| Formula | Method | Amount by which the random phase approximation underestimates the cohesive energy [eV/atom] |
|---|---|---|
| anti-K2NiF4-type Ca4P2O | derived from diffusion Monte Carlo on cohesion (with LDA's fixed nodes) and from the RPA on formation and cohesion (on r2SCAN's orbitals) | 0.24 |